Simulation summary

## Hg3ZnSTe3 [R3m], -1.2% biaxial strain in the (11-20) plane
SevenNet-0 (machine-learned potential) results
total energy per atom referenced to zero strain: -4.515 meV atom⁻¹
mean biaxial stress (tension positive): -0.514 GPa